Calculated properties

Within PET-OMat-S (machine-learned potential), Mg4FePt5Pd4 (space group Cm) (middle pair) is found to have a pair binding energy (negative = bound) of 1.012 eV. Within DFT (PBEsol), a neutral vacancy on the B sublattice (site 3 of 4) in B3P2As (space group Pmm2, No. 25) (24-atom host supercell, chemical potentials taken from the elemental phases) is found to have an E_f of 2.79 eV. The (10-10) face of Ga3RhY2 (space group P63/mmc, No. 194) (9.4 Å slab) was studied in hybrid DFT (HSE06) (remark: doubtful: it includes the strain energy of another functional's geometry), where its specific surface energy equals 1.15 J/m². Within HSE12, a neutral Ba vacancy (site 1 of 3) in Ba4SeTe3 (space group Pmmm) (32-atom cell) is found to have a theoretical largest E_g near the Fermi energy of 2.172 eV and a largest local magnetic moment (spin contribution) of 0.349 μB. Within DFT-LDA, substitutional Co on the Ru site in Al5RuSc (space group P4/mmm, No. 123) (substitution level 1/4) (remark: doubtful: it includes the strain energy of another functional's geometry) is found to have a ΔE_sub of -0.08 eV. The (100) surface of Ba2TaAs3 (space group Cmcm) (12.8 Å film) was studied in hybrid DFT (HSE06) (remark: doubtful: it includes the strain energy of another functional's geometry), where its specific surface energy equals 0.56 J/m². Substitutional Ti on the Mn site in Ge2MnSe4 (space group R-3m, No. 166) (substitution level 1/4) was studied in hybrid DFT (HSE06), where its total magnetic moment per cell equals 11.57 μB and its largest local magnetic moment (spin contribution) equals 4.250 μB. Substitutional Sb on the Bi site in BiRh2La5 (space group Fmmm, No. 69) (substitution level 1/4) was studied in DFT (r2SCAN), where its ΔE_sub equals -0.49 eV. Within PBEsol+D3(BJ), substitutional Sb on the P site (site 1 of 4) in GaIn3P2As2 (space group R3m, No. 160) (substitution level 1/12) (remark: doubtful: it includes the strain energy of another functional's geometry) is found to have a ΔE_sub of 0.54 eV. Zn6HgMgSeSTe6 (space group Cm, No. 8) was studied in SevenNet-l3i5 (machine-learned potential), where its bulk modulus equals 45 GPa. The (110) surface of Ti4FeRh (space group P4/mmm) (4.2 Å film) was studied in DFT (r2SCAN), where its electron work function equals 4.14 eV. A neutral vacancy on the Ti sublattice (12-fold site) in Ti4N (space group Pm-3m, No. 221) (35 atoms per supercell) was studied in DFT (r2SCAN), where its average outward breathing displacement of the defect's nearest neighbours equals 0.043 Å and its maximum host-atom displacement equals 0.048 Å.